Calculated properties

[DFT (r2SCAN)] In2Pt9Mo [P4/mmm]: average volume per atom = 15.9 Å3/atom
[DFT (r2SCAN)] In5Ni3La2 [Cmc21]: average volume per atom = 21.3 Å3/atom
[r2SCAN+rVV10] La2Cs2TeS3 [P3m1]: average volume per atom = 34.5 Å3/atom
[r2SCAN+U] CaMnO3 [P6322]: average volume per atom = 12.6 Å3/atom
[DFT (r2SCAN)] PdLa3 [Pnma]: average volume per atom = 32.2 Å3/atom
[DFT (r2SCAN)] Ta2AgO6 [P4/mmm]: average volume per atom = 13.5 Å3/atom
[r2SCAN+U] Cu2Fe3SnP6O24 [P1]: average volume per atom = 12.1 Å3/atom
[DFT (r2SCAN)] NdPr2Ce3N6 [C2/m]: average volume per atom = 16.8 Å3/atom
[DFT (r2SCAN)] Ca2SrGe [Cmcm]: average volume per atom = 34.9 Å3/atom
[DFT (r2SCAN)] Ga4AuPd3Ba2 [P-4m2]: average volume per atom = 21.7 Å3/atom
[DFT (r2SCAN)] Au2PdNi [P4/mmm]: average volume per atom = 15.1 Å3/atom
[DFT (r2SCAN)] Ni12La2Si7 [P-6]: average volume per atom = 13.2 Å3/atom